First-principles data

| crystal | space group | functional | average plasma frequency ωp [eV] |
|---|---|---|---|
| Lu2InC | P63/mmc, no. 194 | r2SCAN, from the Fermi surface | 3.70 |
| Hf2Al4C5 | R-3m | r2SCAN, from the Fermi surface | 2.34 |
| Li6TlIn3 | P21/m, no. 11 | r2SCAN, from the Fermi surface | 4.59 |
| Na3Sn4S8 | P2/m | r2SCAN+rVV10, from the Fermi surface | 1.58 |